formula, space group, case, lab value, method, remark, result
UCuPO (100) surface, No. 129, 5.6 Å thick, -, HSE06, doubtful: it includes the strain energy of another functional's geometry, surface energy σ 1.5 J/m^2
c-Zr₃N₄, No. 220, "Y_{Zr} center, site fraction 1/12", "undoped Zr3N4 (cubic (c-Zr3N4), I-43d): band gap 1.6 eV", TM, -, calculated largest energy gap near the Fermi level 0.881 eV; calculated gap between the highest occupied and lowest unoccupied levels 0.000 eV
LaPt₂SnP (110) surface, No. 129, 6.7 Å thick, -, HISS, -, calculated E_g 0.0 eV
Ti2NbSn, Cmcm, "(001) surface, 7.1 Å film", -, MS-B86bl, -, density of states N(E) averaged over approximately E_F ± 0.2 eV 1.216 states/eV per atom
LaPtSiGe, Amm2, -, -, HSE06, -, "speed of sound (longitudinal, polycrystalline) 4.746 km s⁻¹; shear sound speed (polycrystalline) 2.626 km s⁻¹; θ_D from the mean sound velocity 319.7 K"
Mo₃Ge₂Si₄ (001) surface, No. 139, 11.9 Å thick, -, r2SCAN, -, calculated E_g 0.0 eV
SrAuAs, I41md, "(110) surface, 7.7 Å film", -, PBEsol, -, ionisation energy 3.8 eV
Hf₂TaRu, No. 123, "Zr_{Hf} center, site fraction 1/16", -, HSE06, -, density of states N(E) averaged over approximately E_F ± 0.4 eV 0.650 states/eV per atom